Formula  Symmetry  Case  Functional  Remark  Result
4H-SiC  P63mc  N on C's site next to a vacancy of Si, 4H polytype, charge -3, on the Si site with 4 C at 1.88 to 1.89 Å and the C site with 4 Si at 1.88 to 1.90 Å, atom: Si with 1 N at 1.76 Å and 3 C at 1.88 to 1.90 Å, 1.8 Å from the defect  r²SCAN  -  ground-state q_Bader(Si) 2.81 e; Si Bader charge variation ΔQ with respect to the perfect lattice 0.08 e
a-In–Ga–Zn–O with cation ratio In:Ga:Zn = 3:1:1  -  O atom (neighbours In at 2.07 Å (which has 5 O), In at 2.11 Å (5 O), In at 2.12 Å (5 O)), defect-free, quenched sample 2, 1 eV broadening, energy scale calibrated to ZnO's measured peak  r2SCAN with half a core hole  such values missed their lab check; a learned potential made the glass  oxygen K-edge XAS onset (0.25 Mb cross-section threshold) 531.07 eV; E_centroid (O K-edge XAS, 528–548 eV) 538.45 eV; location of the 1st of 3 maxima in the O K-edge absorption cross-section 533.2 eV; position of the 2nd of 3 oxygen K-edge absorption peaks 536.2 eV; energy of the 3rd of 3 absorption maxima at the oxygen K edge 540.5 eV
gaseous ScI2(OH)  -  name: hydroxodiiodoscandium  ωB97X-D3(BJ)  -  ZPE 0.385 eV; lowest vibrational frequency in the harmonic approximation 50 cm^-1; highest normal-mode frequency (harmonic) 3985 cm^-1
Ni4 cluster adsorbed on clean TiN(100)  -  unreacted with the surface  RPBE  the same calculation in r2SCAN+rVV10 missed its lab check  energy of the heaped or upright form less the flat-lying form -0.12 eV
otherwise clean Si(001)-2×1  -  reaction PH* → P* + H* (decomposition of an adsorbed fragment; the group's H moves to a surface Si atom that is bonded to its site) bridging neighbouring atoms of two dimers in one row (Si and Si), 2.36 nm² cell  r2SCAN+rVV10  other bonds change too; the surface rearranged as it relaxed  transition-state interatomic distance of the H–Si bond made in the reaction 1.72 angstrom; d(P–H) at the TS (bond cleaved) 2.03 angstrom; lower bound on ν‡ (imaginary mode, absolute value) 841 cm^-1
gas-phase reaction BH2Br → BHBr + H  -  -  CCSD(T)//PBE0-D3(BJ)  not checked against measurements  reaction enthalpy at 298 K 435.0 kJ mol⁻¹
one Cl2 molecule on free-standing monolayer h-BN with a triangular nine-atom hole (six B and three N) whose 9 rim atoms each carry one H  -  in its physisorption well  r2SCAN+rVV10  -  center-of-mass height h_COM measured from the sheet midplane 2.67 angstrom; COM-to-defect-center distance projected onto the sheet plane 0.70 angstrom; acute angle between the molecule's axis and the sheet's normal 43 degrees; QTAIM charge of the molecule -0.13 e; min. r(Cl_mol···N_sheet) 2.60 angstrom; min. r(Cl_mol···H_sheet) 2.49 angstrom
an isolated pair of neutral I and Ba atoms  -  lowest electronic state found, the interaction energy over the bare nuclei's repulsion  scalar-relativistic r2SCAN  not checked against measurements  Coulomb screening factor for atoms 0.8 Å apart 0.0151; Coulomb screening factor for atoms 0.9 Å apart 0.0110; Coulomb screening factor for atoms 1 Å apart 0.00810; Coulomb screening factor for atoms 1.1 Å apart 0.00610; Coulomb screening factor for atoms 1.2 Å apart 0.00468; Coulomb screening factor for atoms 1.3 Å apart 0.00362
gas-phase dissociative electron attachment e⁻ + ZrEtCl2 → ZrCl2 + C2H5⁻  -  -  CCSD(T)//ωB97X-D3(BJ)  not checked against measurements  thermochemical reaction threshold ΔE(0 K) 3.26 eV
MoSi2 (molybdenum disilicide)  I4/mmm, No. 139  (112) surface plane, outer planes as cut: Si/Si/Mo/Si at depths of 0.0/0.7/1.3/2.0 Å, axes: 3.2 × 3.2 × 7.9 Å  optB88-vdW//rev-vdW-DF2  not checked against measurements  surface formation energy (at mid-range chemical potentials) 2.1 J/m²
CaF2 (calcium fluoride)  Fm-3m, No. 225  fluorite-type structure, in shear on (111) along [11-2], other stresses relaxed  HSE06 on r2SCAN geometries  past the first instability in r2SCAN; on a coarse k-mesh that may miss the band edges  bandgap at the r2SCAN peak stress 8.48 eV
superlattice built from repeated rutile TiO2/SnO2 (001) bilayers  -  1 and 3 cation planes in turn, stress-free, space group Cmmm, the ideal rutile cell's axes a ≤ b  GGA-PBEsol  the same calculation in PBEsol on the r2SCAN+rVV10 structure missed its lab check  a-axis high-frequency permittivity ε∞ 5.00; ε∞ (E ∥ b) 5.00; optical dielectric constant along the c axis 5.63
N on O's site in amorphous Ga-Zn oxide (Ga:Zn = 2:1)  -  at an O site originally bonded to Ga at 1.85 Å, Ga at 2.03 Å, Zn at 2.12 Å, Zn at 2.15 Å, Fermi level at the conduction band minimum, against ½N2 and ½O2  DD-PBE0  a learned potential made the glass; not checked against measurements, and a related check on crystals missed; one site in one model; includes a lasting rearrangement of the glass  formation energy of the defect in the +1 charge state 6.34 eV
amorphous In-Zn oxide (In:Zn = 1:5)  -  O atom (neighbours Zn at 1.95 Å (which has 4 O), Zn at 2.04 Å (5 O), In at 2.15 Å (5 O), In at 2.24 Å (4 O); 2.93 Å from the defect) at an O vacancy holding one H (charge -1; as H on metal; the missing O was bonded to 3 In; nearest metals In at 2.1 Å, In at 2.1 Å, In at 2.3 Å, In at 3.5 Å and Zn at 3.5 Å)  LAK ΔSCF on r2SCAN geometries  not checked against measurements; a learned potential made the glass; it may ionize in a larger cell; metals trap two of the electrons, and in HSE06 such forms are almost never as stable as charge +1; without the cell's charged background, about 0.2 eV higher per unit of positive charge  O 1s core-level binding energy shift relative to the O average in the defect-free film -0.46 eV
non-crystalline In-Zn oxide of metal composition In:Zn = 1:1  -  O atom (of those within 4 Å) whose 1s level changes most at an O vacancy (charge +2)  LAK ΔSCF on r2SCAN geometries  not checked against measurements; a learned potential made the glass; without the cell's charged background, about 0.2 eV higher per unit of positive charge; some sites aren't minima in HSE06; some sites include a lasting rearrangement of the glass  mean O 1s binding energy of 16 sites minus that of all O atoms in the defect-free film 0.29 eV; shift in O 1s core-electron binding energy (ΔCEBE) from the O average of the film without defects, minimum of 16 sites -0.65 eV; highest of 16 site-resolved oxygen 1s binding-energy shifts, with the oxygen mean in the defect-free film taken as zero 1.25 eV; chemical shift of the O 1s binding energy with respect to its average in the defect-free film, averaged over the 6 O atoms bound to 2 In and 2 Zn 0.36 eV; chemical shift of the O 1s binding energy with respect to its average in the defect-free film, averaged over the 4 O atoms bound to 3 In and 1 Zn 0.37 eV
a-Si3N4 with 4.3 NH2/nm² and 4.3 NH/nm²  -  MoO2Cl2 adsorbed on a full inhibitor layer of benzotriazole (bound by benzotriazole + NH2* → C6H4N3* + NH3; 3.4 per nm²), less one molecule per cell,, 1.16 nm² cell  transition-state theory on r2SCAN+rVV10  not checked against measurements; one patch of a glass that a learned potential made; the slab has a lower form; with estimated vibrations  Arrhenius activation energy of molecular desorption at 400 °C 1.06 eV; lg(A/s⁻¹) for desorption of the undissociated molecule, T = 400 °C 17.3; base-10 logarithm of the rate constant for desorption of the intact molecule in s⁻¹ at 250 °C 7.1; base-10 logarithm of the rate constant for desorption of the intact molecule in s⁻¹ at 400 °C 9.4; base-10 logarithm of the rate constant for desorption of the intact molecule in s⁻¹ at 550 °C 10.8